First-principles data

- CsCl-type IrAl(110) / 4 atomic planes of rock-salt TiN(001) / CsCl-type IrAl(110) junction, listed from the bottom up, matched at 7:10:7 surface cells, strained by up to 0.6%, each crystal's close-packed rows turned from the last one's by 9° then 9°: PBEsol + Landauer transport (remark: the same calculation in r2SCAN missed its lab check on sharp joins of pure metals; an idealized interface) specific resistance 11.3 fΩ m², mean electron reflection probability 78.3 %, Landauer conductance per area 0.06936 ×10¹⁵ S/m²
- Σ5 (001) twist grain boundary in rock-salt HfN: r2SCAN + Landauer transport (remark: this method missed its lab check on pure metals' clean boundaries; may not be converged) specific resistance 1.31 fΩ m², mean electron reflection probability 58.4 %, Landauer conductance per area 0.4447 ×10¹⁵ S/m²
- [1-210](30-31) symmetric tilt GB (tilt axis, then GB plane) in hcp Ti: LDA + Landauer transport (remark: the same calculation in r2SCAN missed its lab check; its magnetic state is unsure) specific resistance 2.40 fΩ m², mean electron reflection probability 60.2 %, Landauer conductance per area 0.2505 ×10¹⁵ S/m²